{"compound": "HfN", "space_group": "Fm-3m", "system": "Ir on N's site, rich limits set by the pure elements or spontaneous vacancies, ignoring other compounds", "method": "r²SCAN", "remark": "not checked against measurements", "solution energy (Hf-rich, Ir from bulk Ir) [eV]": 3.26, "solution energy (N-rich, Ir from bulk Ir) [eV]": 4.14}
{"compound": "a Si vacancy near the interface of HfO2/SiO2 on Si(110)", "system": "2.8 Å into the Si from interface 1, the upper (110) face of Si against SiO2, at a site bonded to 4 Si", "method": "HISS", "remark": "one site in one model; includes a wider rearrangement of the stack; not converged with the cell's size; the same calculation in HSE06 missed its lab check", "transition level above valence band of Si (+2/0) [eV]": 0.02}
{"compound": "pristine (10-10) face of AlN", "system": "ordered monolayer of the amine C8H19N (R-NH2 → RNH2*, R = octyl), molecular coverage 2.59 nm⁻², 2 per periodic cell", "method": "BEEF-vdW on rev-vdW-DF2 geometries", "remark": "not checked against measurements; protons moved, so the layer isn't quite the equation's product", "reaction energy per molecule (from the uncoated surface and the gas, negative if favourable) [eV]": -2.80}
{"compound": "InCl3 on clean monoclinic ZrO2(-111)", "system": "adsorbed as the whole molecule, 0.75 per square nanometre", "method": "r2SCAN+rVV10", "shortest bond from adsorbate Cl to surface Zr [Å]": 2.75, "shortest bond from adsorbate In to surface O [Å]": 2.04, "largest change in In-Cl bond length on adsorption [Å]": 0.167}
{"compound": "non-crystalline In-Ga oxide of metal composition In:Ga = 1:5", "system": "In atom (bonded to 6 O; 2.56 Å from the defect) at interstitial H (charge -1; as a hydroxyl; nearest metals Ga at 2.2 Å, In at 2.6 Å, Ga at 2.8 Å, Ga at 2.8 Å and Ga at 3.1 Å)", "method": "r²SCAN", "remark": "such values missed their lab check, which had only other elements; a learned potential made the glass; metals trap two of the electrons, and in HSE06 such forms are almost never as stable as charge +1; includes a lasting rearrangement of the glass; the sign means little, as η is near 1", "quadrupole coupling C_Q of ¹¹⁵In [MHz]": -112, "field-gradient asymmetry η": 0.99}
{"compound": "Al/Mg(0001) (single adatom, B step, triangular microfacet)", "method": "transition-state theory on RPBE with r2SCAN+rVV10's prefactor", "remark": "the same calculation in r2SCAN+rVV10 missed its lab check on barriers; the adatom is metastable, as it's lower once it enters or rearranges the surface", "rate per path of descending the step by a hop (25 °C) [s⁻¹]": 1.1e+07, "rate per path of descending the step by a hop (100 °C) [s⁻¹]": 1.2e+08, "rate per path of descending the step by a hop (250 °C) [s⁻¹]": 1.9e+09, "rate per path of descending the step by a hop (400 °C) [s⁻¹]": 8.6e+09}
{"compound": "monoclinic (P21/c) Hf0.5Zr0.5O2 with Ho on 18.8% of the cation sites and compensating vacancies on 4.69% of the O sites", "system": "stress-free, one quasi-random Hf13Zr13Ho6O61 cell", "method": "r²SCAN", "mean static permittivity (at fixed strain)": 18.0, "lowest principal static permittivity (at fixed strain)": 16.0, "middle principal static permittivity (at fixed strain)": 18.6, "highest principal static permittivity (at fixed strain)": 19.6}
{"compound": "α-Al2O3", "system": "pair made of yttrium incorporated on the aluminum sublattice and fluorine incorporated on the oxygen sublattice (YAl–FO), charge 0, spin 1/2, about C1 symmetry, nucleus: O with 4 Al at 1.85 to 1.96 Å, 3.53 Å from the atom with the most spin", "method": "PBEsol on HSE06 geometries", "remark": "this charge is never the stable one", "isotropic ¹⁷O hyperfine coupling a [MHz]": -72.6, "axial ¹⁷O hyperfine coupling b (A∥ = a + 2b) [MHz]": -3.99, "quadrupole coupling eQVzz/h of ¹⁷O [MHz]": 1.73, "net spin on the atom (in its Voronoi cell) [electrons]": 0.043}
{"compound": "fluorinated m-HfO2(001) with 7.6 bridging F/nm²", "system": "surface Hf atom (bonded to 4 O and 2 F, and to F of the adsorbate; 1.1 Å below the adsorbate-free surface's top heavy atom) beside reacted hexafluoroacetylacetone (enol) (split into C5HF6O2 (on Hf) and H (on O)), surface coverage 0.95 nm⁻²", "method": "HSE06 ΔSCF on r2SCAN+rVV10 geometries", "remark": "its lab check passed, but had no case like this; one of several forms of this termination; the surface is metastable, as it has a lower form; its calibration, in a metal, may not carry over; other products may be lower; less sure for a transition metal in a compound", "core-level Hf 4f7/2 binding energy (from the vacuum level of the adsorbate-free surface, calibrated to one measured line) [eV]": 22.77}
{"compound": "P42/nmc-phase ZrO2 with 3.12% Sr cation substitution, charge-compensated by vacancies on 1.56% of O sites, plus uncompensated vacancies on another 3.12% of O sites", "system": "stress-free, Zr31SrO61 SQS supercell, one configuration", "method": "r²SCAN", "remark": "not checked against measurements; the tetragonal cell is distorted, and is tetragonal only on average; the atoms moved further after the cell was relaxed, which leaves some stress", "shortest edge of the pseudocubic cell [Å]": 5.109, "middle edge of the pseudocubic cell [Å]": 5.115, "longest edge of the pseudocubic cell [Å]": 5.208}
{"compound": "rhodium segregated at the Mo(001)∥TiN(001) coincidence interface", "system": "0.79 nm² of interface per solute atom, surface cell ratio 8:9, relative rotation 45°, residual TiN strain -0.7% / -0.7%", "method": "r²SCAN", "remark": "this method missed its lab check; an idealized interface, with no sites tried inside the TiN", "Rice-Wang change in the work of separation per solute atom (negative if embrittling) (solute on the Mo fracture surface) [eV]": 1.02, "change in the work of separation per area (solute on the Mo fracture surface) [J/m²]": 0.21}
{"compound": "gas-phase reaction Ga(C2H5)2(NH2) + NH3 → Ga(C2H5)(NH2)2 + C2H6", "method": "CCSD(T)//ωB97X-D3(BJ)", "remark": "the same calculation in ωB97M-V missed its lab check on activation energies; its basis overbinds saddles with such heavy atoms, so the barrier is probably too low", "activation enthalpy at 298 K (from separated reactants, singlet path) [kJ/mol]": 91.6}
{"compound": "bare (110)-oriented tungsten surface", "system": "surface W atom (bonded to 10 W, and to Si of the adsorbate; level with the adsorbate-free surface's top heavy atom) beside the adsorbed product of the step SiH3* → SiH2* + H* (earlier: SiH4 dissociates at its bond to H), surface coverage 0.88 nm⁻²", "method": "r2SCAN on r2SCAN+rVV10 geometries", "remark": "the product may have lower forms", "Bader charge of W (ground state) [e]": 0.07, "Bader charge of W (with the core hole, counting its charge) [e]": -0.51}
{"compound": "Si2N2O", "space_group": "Cmc2_1, orthorhombic", "system": "chromium incorporated on the silicon sublattice (CrSi), charge +1, spin 1/2, about C1 symmetry, nucleus: Si with 1 O at 1.61 Å and 3 N at 1.71 to 1.76 Å, 3.07 Å from the atom with the most spin", "method": "r2SCAN on HSE06 geometries", "net spin on the atom (in its Voronoi cell) [electrons]": 0.004}
{"compound": "Sr5Ti4O13 in the Ruddlesden-Popper structure with 1 substitutional Zr on the Ti sublattice per 2-formula-unit cell", "system": "unstressed, P1 symmetry, parent RP cell axes ordered a ≤ b", "method": "PBEsol", "remark": "the same calculation in r2SCAN+rVV10 missed its lab check; functionals disagree on whether it's polar; the cell is polar, so this may be a frozen ferroelectric's response", "soft-mode frequency along a [cm-1]": 63, "soft-mode frequency along b [cm-1]": 70, "soft-mode frequency along c [cm-1]": 113, "soft-mode share of the ionic permittivity along a": 0.10, "soft-mode share of the ionic permittivity along b": 0.29, "soft-mode share of the ionic permittivity along c": 0.16}
{"compound": "atomic O on the Si/Ti-terminated C54-TiSi2(131) surface", "system": "a < b < c convention, 1.4 O nm⁻², ground-state site", "method": "r2SCAN+rVV10 on rescaled rev-vdW-DF2 geometries", "remark": "the same calculation in rev-vdW-DF2 missed its lab check on pure metals", "adsorption energy (O taken from gaseous H2O minus H2, negative if exothermic) [eV]": -2.03}
{"compound": "Ba,W co-doped antipolar orthorhombic Pbca ZrO2 with 6.25% Ba and 6.25% W on the cation sites", "system": "stress-free, Zr28Ba2W2O64 SQS supercell, one configuration", "method": "PBEsol", "remark": "not checked against measurements", "theoretical band gap (counting any defect levels) [eV]": 2.15}
{"compound": "Si(100)(2×1) with two Cl atoms per dimer (one on each Si)", "system": "etch step (*Si)2(*SiCl)SnCl → the surface without it + SnCl2(g) (SnCl2 leaving, with its neighbour's Cl; Sn in place of the reacting Si atom), A_cell = 1.18 nm²", "method": "r2SCAN+rVV10", "remark": "for the first to leave a perfect terrace; other bonds change too", "zero-point correction to the reaction energy (to the separated products) [eV]": -0.11}
{"compound": "β-Si3N4", "space_group": "P63/m", "system": "Ir on Si's site, charge 0, spin 1/2, about Cs symmetry, nucleus: N with 2 Si at 1.71 Å and 1 Ir at 1.86 Å, 1.86 Å from the atom with the most spin", "method": "HSE06", "isotropic ¹⁴N hyperfine coupling a [MHz]": 12.4, "axial ¹⁴N hyperfine coupling b (A∥ = a + 2b) [MHz]": 5.19, "quadrupole coupling eQVzz/h of ¹⁴N [MHz]": 0.63, "field-gradient asymmetry η": 0.87, "net spin on the atom (in its Voronoi cell) [electrons]": 0.079, "net s spin on the atom (in its PAW sphere) [electrons]": 0.004}
{"compound": "RuCp2 adsorbed on bare θ-TaN(0001), ending in Ta", "system": "adsorbed as the whole molecule, 1.12 per square nanometre", "method": "r2SCAN+rVV10", "remark": "the program warned about an electronic state; partly dissociated, with a bond stretched by over 18%; the surface is metastable, as it has a lower form", "deformation energy of the surface [eV]": 0.30, "deformation energy of the adsorbate [eV]": 9.61, "interaction energy of the deformed adsorbate and surface [eV]": -15.64}
{"compound": "hydroxylated α-cristobalite SiO2(101) (single silanols, 4.9 OH/nm²)", "system": "O atom (in a molecule with no bond to the surface; bonded to C and P; one of 3 alike) of intact adsorbed PO(OMe)3, surface coverage 0.61 nm⁻²", "method": "PBEsol ΔSCF on r2SCAN+rVV10 geometries", "remark": "its lab check passed, but had no case like this", "core-level O 1s binding energy (from the vacuum level of the adsorbate-free surface, calibrated to one measured line) [eV]": 539.39, "core-level O 1s binding-energy shift (relative to the substrate's own line) [eV]": 1.45}
{"compound": "amorphous In-Zn oxide (In:Zn = 5:1)", "system": "O atom (bonded to 4 In; 2.84 Å from the defect) at an O vacancy (charge +2; the missing O was bonded to 4 In; nearest metals In at 1.8 Å, In at 2.4 Å, In at 2.9 Å, In at 3.0 Å and Zn at 3.2 Å)", "method": "r²SCAN", "remark": "such values missed their lab check; a learned potential made the glass", "quadrupole coupling C_Q of ¹⁷O [MHz]": -2.49, "field-gradient asymmetry η": 0.66}
{"compound": "atomistic model 4 of SiO2 on the basal planes of 4H-SiC", "system": "C atom (bonded to 1 N at 1.43 Å and 3 C at 1.64 to 1.69 Å; bonded to the added N; 0.9 Å into the 4H-SiC from the interface at the Si face (0001) of 4H-SiC) at a regular C-C bond with added NH (charge 0; 0.1 Å into the 4H-SiC from the interface at the Si face (0001) of 4H-SiC) in a stack", "method": "HSE06 ΔSCF", "remark": "atoms' shifts narrowly missed their lab check; one small model of the interface; a bond of the stack has broken; the named bond stays whole, and another breaks", "core-level C 1s binding-energy shift (relative to the mean line inside the 4H-SiC without the defect) [eV]": 3.65}
{"compound": "Al2Au", "space_group": "Fm-3m, cubic", "system": "V solute, Δμ_i ≤ 0 and vacancy E_f ≥ 0 as the only bounds on the rich limits, no limits from other compounds", "method": "optB86b-vdW on r2SCAN geometries", "remark": "the same calculation in r2SCAN missed its lab check", "equilibrium activation energy of diffusion by Al vacancies, from its most stable site (Au-rich) [eV]": 1.94, "equilibrium activation energy of diffusion by Al vacancies, from its most stable site (Al-rich) [eV]": 2.60}